* ThSb2 (P4/nmm): r2SCAN phonon-limited resistivity at 300 K along the best direction in r2SCAN 19.47 μΩ cm, ratio of the highest to the lowest resistivity by direction in r2SCAN 2.3, phonon-limited resistivity at 77 K by Ziman's formula in r2SCAN 4.83 μΩ cm, rise of the phonon-limited resistivity with temperature at 300 K in r2SCAN 0.346 % per K, Drude lifetime of the electrons at 300 K in r2SCAN 10.2 fs, plasma energy in r2SCAN 4.46 eV
* monoclinic RbHf$_2$AsS$_3$ (Pm, #6): PBE energy of formation -1.36 eV per atom
* tetragonal LaCo$_2$B$_2$C (I4/mmm, #139): r2SCAN net moment 0.00 μB per atom
* monoclinic TlC$_2$O$_2$ (C2/m, #12): HSE06 computed band gap 2.82 eV